Simulation summary

[HSE06 + spin-orbit coupling] junction between InxGa1−xAs (x = 0.375) and In0.5625Al0.25Ga0.1875P on In0.125Ga0.875As(001): E_c(second layer) - E_c(first layer) = 0.623 eV, E_v(first layer) - E_v(second layer) = 0.701 eV, calculated band gap of the first layer = 0.792 eV, calculated band gap of the second layer = 2.12 eV